Calculated properties

Task: estimate the DFT-r2SCAN result for InAlSb2 (Pmn21) (remark: without LO-TO splitting).
Answer: top optical phonon 306 cm-1

Q: What does DFT-HSE06 give for Zr2Zn3Ga (Pmm2) (remark: without LO-TO splitting)?
A: The top optical phonon is 254 cm-1.

Task: estimate the DFT-r2SCAN result for B2 PdIn (ε_[110] = +0.8%, uniaxial) (remark: without LO-TO splitting).
Answer: top optical phonon 143 cm-1

Q: What does BEEF-vdW give for SrCa3Pt (Pm-3m) (remark: without LO-TO splitting)?
A: The top optical phonon is 191 cm-1.

Task: estimate the GAM result for HgCd4STe4 (R3m) ((0001)-plane biaxial strain: +1.6%) (remark: without LO-TO splitting).
Answer: top optical phonon 234 cm-1

Task: estimate the DFT-HSE06 result for ScAgZnAl (F-43m) ((001)-plane biaxial strain: +3%) (remark: without LO-TO splitting).
Answer: top optical phonon 252 cm-1

Q: What does DFT-PBEsol give for TaPt2 (Immm) (remark: without LO-TO splitting)?
A: The top optical phonon is 173 cm-1.

Q: What does PET-OMat-S (machine-learned potential) give for YCoAl2 (Cmcm) (ε_[100] = +0.5%, uniaxial) (remark: without LO-TO splitting)?
A: The top optical phonon is 336 cm-1.

Task: estimate the DFT-PBEsol result for Ga5P4As (I-4m2) (remark: without LO-TO splitting).
Answer: top optical phonon 378 cm-1

Q: What does DFT-PBEsol give for Mg3CdS4 (Cmmm) (remark: without LO-TO splitting)?
A: The top optical phonon is 330 cm-1.

Q: What does DFT-r2SCAN give for Pb2Zn2S3Te (Pm) (fixed Pb2Cd2S3Te cell) (remark: without LO-TO splitting)?
A: The top optical phonon is 278 cm-1.

Task: estimate the DFT-r2SCAN result for In4GaAsSb4 (Imm2) ((001)-plane biaxial strain: -2.4%) (remark: without LO-TO splitting).
Answer: top optical phonon 217 cm-1

Q: What does DFT-r2SCAN give for AlTaW4 (Cmmm) (remark: without LO-TO splitting)?
A: The top optical phonon is 310 cm-1.

Task: estimate the DFT-PBEsol result for Ga7P3As2Sb2 (R3m) (shear strain of +2.4% between the [11-20] and [0001] directions) (remark: without LO-TO splitting).
Answer: top optical phonon 360 cm-1

Q: What does DFT-PBEsol give for Sc3CoAl3Ge2 (P-62m) (remark: without LO-TO splitting)?
A: The top optical phonon is 387 cm-1.

Q: What does MACE-MPA-0 (machine-learned potential) give for Ga2AsSb (P3m1) (+2.4% uniaxial strain along [11-20], other dimensions held) (remark: without LO-TO splitting)?
A: The top optical phonon is 227 cm-1.